{"compound": "Ac3Rh2Au2", "space_group": "Cmmm", "method": "DFT (r2SCAN)", "enthalpy of formation [eV/atom]": -0.75}
{"compound": "LiTbMo2O8", "space_group": "I-4", "method": "DFT (r2SCAN)", "enthalpy of formation [eV/atom]": -2.62}
{"compound": "thorium disilicide", "space_group": "P6/mmm, hexagonal", "method": "DFT (r2SCAN)", "enthalpy of formation [eV/atom]": -0.62, "measured": "formation enthalpy = -174.1 kJ/mol (hexagonal, 298 K)"}
{"compound": "Mo3Mn", "space_group": "Pm-3n", "method": "DFT (r2SCAN)", "enthalpy of formation [eV/atom]": 0.06}
{"compound": "KAg₄As₂", "space_group": "R3̄m, rhombohedral", "method": "r²SCAN+rVV10", "enthalpy of formation [eV/atom]": -0.13}
{"compound": "NiMoN₂", "space_group": "R3m, rhombohedral", "method": "DFT (r2SCAN)", "enthalpy of formation [eV/atom]": -0.30}
{"compound": "TaRh₂B₂", "space_group": "P3₁, trigonal", "method": "DFT (r2SCAN)", "enthalpy of formation [eV/atom]": -0.63}
{"compound": "AlPaTiO6", "space_group": "P312", "method": "DFT (r2SCAN)", "enthalpy of formation [eV/atom]": -3.51}
{"compound": "La₅Mg₂Be₄Si₆", "space_group": "Pmmm, orthorhombic", "method": "DFT (r2SCAN)", "enthalpy of formation [eV/atom]": -0.58}
{"compound": "PaRh₂B₂C", "space_group": "I4/mmm, tetragonal", "method": "DFT (r2SCAN)", "enthalpy of formation [eV/atom]": -0.65}
{"compound": "antiperovskite Ni₃GaC", "method": "DFT (r2SCAN)", "enthalpy of formation [eV/atom]": -0.07}
{"compound": "NiSi2P3", "space_group": "Cmc21", "method": "DFT (r2SCAN)", "enthalpy of formation [eV/atom]": -0.27}
{"compound": "CsKTeO3", "space_group": "P-3m1", "method": "DFT (r2SCAN)", "enthalpy of formation [eV/atom]": -1.64}
{"compound": "LiRh₃", "space_group": "P6̄m2, hexagonal", "method": "DFT (r2SCAN)", "enthalpy of formation [eV/atom]": -0.01}
{"compound": "Ba₂PbSb₂", "space_group": "Immm, orthorhombic", "method": "r²SCAN+rVV10", "enthalpy of formation [eV/atom]": -0.98}
{"compound": "Ba₂AuO₃", "space_group": "C2/m, monoclinic", "method": "DFT (r2SCAN)", "enthalpy of formation [eV/atom]": -2.08}
{"compound": "CsCl₂F", "space_group": "P4/mmm, tetragonal", "method": "r²SCAN+rVV10", "enthalpy of formation [eV/atom]": -1.62}
{"compound": "MgCrMoO4", "space_group": "C2", "method": "hybrid DFT (HSE06)", "enthalpy of formation [eV/atom]": -2.26}
{"compound": "CsAgCdSe₂", "space_group": "Cmme, orthorhombic", "method": "r²SCAN+rVV10", "enthalpy of formation [eV/atom]": -0.84}
{"compound": "TlScO₂", "space_group": "R3̄m, rhombohedral", "method": "DFT (r2SCAN)", "enthalpy of formation [eV/atom]": -2.55}
{"compound": "silver hexacyanoiridate", "space_group": "P1, triclinic", "system": "non-spin-polarized", "method": "DFT (r2SCAN)", "enthalpy of formation [eV/atom]": 0.35}
{"compound": "SrPb", "space_group": "Cmcm, orthorhombic", "method": "DFT (r2SCAN)", "enthalpy of formation [eV/atom]": -0.72}
{"compound": "NdRe₄Si₂", "space_group": "Cmmm, orthorhombic", "method": "DFT-PBEsol", "enthalpy of formation [eV/atom]": -0.44}
{"compound": "NaPb₂IO₆", "space_group": "Fm3̄m, cubic", "method": "hybrid DFT (HSE06)", "enthalpy of formation [eV/atom]": -0.85}
{"compound": "NaSr₄", "space_group": "P6₃/mmc, hexagonal", "method": "DFT (r2SCAN)", "enthalpy of formation [eV/atom]": 0.04}
{"compound": "BYNO", "space_group": "Fm3̄m, cubic", "method": "r²SCAN+rVV10", "enthalpy of formation [eV/atom]": -3.46}
{"compound": "Bi₂O₂(C₄O₄)", "space_group": "C2/m, monoclinic", "method": "r²SCAN+rVV10", "enthalpy of formation [eV/atom]": -0.90}
{"compound": "NaMgPO4", "space_group": "Pna21", "method": "r²SCAN+rVV10", "enthalpy of formation [eV/atom]": -2.70}
{"compound": "YPtAs", "space_group": "P6₃/mmc, hexagonal", "method": "r²SCAN+rVV10", "enthalpy of formation [eV/atom]": -1.38}
{"compound": "filled skutterudite BaRu₄Sb₁₂", "method": "DFT (r2SCAN)", "enthalpy of formation [eV/atom]": -0.39}
{"compound": "Sr₂PdTiO₆", "space_group": "C2/m, monoclinic", "method": "DFT (r2SCAN)", "enthalpy of formation [eV/atom]": -2.54}
{"compound": "Sr₂AgAuGe₂", "space_group": "P6̄m2, hexagonal", "method": "DFT (r2SCAN)", "enthalpy of formation [eV/atom]": -0.60}